compound; space group; system; theory; remark; result
tetragonal Sc4Pd3Zn; P4/mmm, no. 123; neutral vacancy on the Sc sublattice (next to 8 Pd and 6 Sc), supercell size: 32 atoms; PBEsol+DMFT; -; "largest lasting moment of a d shell in the paramagnet 0.017 μB; largest instantaneous moment of a d shell 0.734 μB"
rhombohedral BaGdO2; R-3m, no. 166; -; DFT (PBEsol); -; "longitudinal speed of sound in a polycrystal 4.925 km/s; transverse speed of sound in a polycrystal 2.852 km/s; elastic Debye temperature 367.9 K"
orthorhombic Rb2NiAs2; Cmcm, no. 63; (100) face, film 10.2 angstroms in thickness; DFT (r2SCAN); -; work function 2.63 eV
rhombohedral ordered Hf0.2Zr0.2Ti0.6N; R3m, no. 160; neutral H in an interstitial position, 40-atom supercell, referenced to the pure elements; PET-OMat-S (machine-learned potential); -; defect formation energy 1.58 eV
monoclinic ordered Al0.625Ga0.375Sb0.5As0.5; Cm, no. 8; -; hybrid DFT (HSE06); -; theoretical band gap 0.70 eV
β-InSe; P63/mmc; Ta substituting for In, 1 in 16; rVV10; doubtful; "net spin moment of the cell 0.444 μB; largest spin moment on one atom 0.189 μB"
EuRu2As2; -; (101) film, about 8 Å thick; PBEsol+U; -; work function 4.60 eV
triclinic NbNi2Te2Se; P-1, no. 2; neutral Se-on-Nb antisite defect, supercell size: 36 atoms; DFT (r2SCAN); -; density of states within about 0.4 eV of the Fermi level 0.579 states/eV per atom
GeSi5; Pmn21; (010) surface, 11.6 Å film, hydrogen-capped; HSEsol; -; theoretical smallest direct gap 1.496 eV
tetragonal Nb2Sn; I4/mmm, no. 139; (001) face, film 9.1 angstroms in thickness; hybrid DFT (HSE06); -; theoretical band gap 0.00 eV
rhombohedral Pt2Sn3; R-3c, no. 167; Bi at the Sn position, sublattice concentration 1/18; r2SCAN+SOC; -; density of states within about 0.4 eV of the Fermi level 0.373 states/eV per atom
tetragonal CsCaHF2; P4/mmm, no. 123; -; DFT (PBEsol); -; bulk modulus 42 GPa
CaZn2P2; P-3m1; (10-11) surface, 9.2 Å film; HSE06@PBE; -; electron affinity 3.53 eV
MoPd3; I4/mmm; (100) surface, 3.8 Å film; hybrid DFT (HSE06); doubtful; work function 4.99 eV
monoclinic LaYTaNbO8; C2, no. 5; -; SevenNet-0 (machine-learned potential); -; "transverse speed of sound in a polycrystal 2.747 km/s; elastic Debye temperature 385.5 K"
triclinic Ag3SbF12; P-1, no. 2; neutral vacancy on the Ag sublattice (2-fold site), supercell size: 32 atoms; GW (G0W0 from r2SCAN); doubtful; "theoretical widest gap near the Fermi level 1.336 eV; theoretical gap between filled and empty levels 1.336 eV"
tetragonal V3Pd2; I4/mmm, no. 139; Ta at the vanadium position (13-fold site), sublattice concentration 1/15; PET-MAD-S 1.6 (machine-learned potential); -; substitution energy 0.06 eV
MnB; Cmcm; (001) surface, 8.8 Å film; r2SCAN+rVV10; -; surface energy 3.21 J/m²
orthorhombic Mg2Y2Cu; Ibam, no. 72; (100) face, film 12.7 angstroms in thickness; DFT (r2SCAN); -; work function 2.85 eV
Cd3Hg2Se2Te3; Cm; neutral Se vacancy (next to 1 Cd and 3 Hg), 30-atom cell, from the pure elements; MACE-MPA-0 (machine-learned potential); -; defect formation energy 1.28 eV
TaW4Mo5; P4/mmm; (101) surface, 12.4 Å film; DFT-LDA; -; work function 3.70 eV
rhombohedral RaB2SnO6; R-3, no. 148; neutral vacancy on the Sn sublattice, supercell size: 40 atoms; PBEsol0; doubtful: the cell's symmetry or starting geometry may have kept it from a lower structure; theoretical gap between filled and empty levels 0.055 eV
CrIr3; P63/mmc; (0001) surface, 8.5 Å film; DFT (r2SCAN); -; work function 5.23 eV
rhombohedral Nb2V3Fe; R-3m, no. 166; -; DFT (PBEsol); -; density of states within about 0.4 eV of the Fermi level 1.049 states/eV per atom
monoclinic SrAsH; P2_1/m, no. 11; Se at the As position, sublattice concentration 1/16; r2SCAN+D3(BJ)-ATM; doubtful; substitution energy -0.16 eV
tetragonal K2NaCdF6; I4/m, no. 87; (100) face, film 9.0 angstroms in thickness; hybrid DFT (HSE06); doubtful: it includes the strain energy of another functional's geometry; surface energy 0.33 J/m²
tetragonal TbRu2P2; I4/mmm, no. 139; (100) face, film 6.0 angstroms in thickness; DFT (PBEsol); -; "density of states within about 0.2 eV of the Fermi level 1.774 states/eV per atom; spin polarisation near the Fermi level -67.91 %; largest spin moment on one atom 5.883 μB"
monoclinic Fe2Zr2CSi2; C2/m, no. 12; (100) face, film 7.9 angstroms in thickness; DFT (PBEsol); -; work function 4.06 eV
orthorhombic Cu2ZnAl2; Pmmn, no. 59; (100) face, film 8.1 angstroms in thickness; optB86b-vdW; doubtful: it includes the strain energy of another functional's geometry; surface energy 1.42 J/m²
hexagonal IrCo6Pt; P-6m2, no. 187; neutral Pt-on-Co antisite defect (site 1 of 2), supercell size: 24 atoms; BEEF-vdW; -; "density of states within about 0.4 eV of the Fermi level 1.010 states/eV per atom; spin polarisation near the Fermi level -33.81 %; net spin moment of the cell 32.68 μB; largest spin moment on one atom 1.765 μB"
3R-copper aluminum oxide; -; Ni at the Al position, sublattice concentration 1/7; DFT (r2SCAN); -; "theoretical widest gap near the Fermi level 2.144 eV; theoretical gap between filled and empty levels 0.000 eV"
orthorhombic La2IrPt3Ga4; C222, no. 21; Pb at the Ga position (site 2 of 3), sublattice concentration 1/12; DFT (r2SCAN); -; density of states within about 0.4 eV of the Fermi level 0.505 states/eV per atom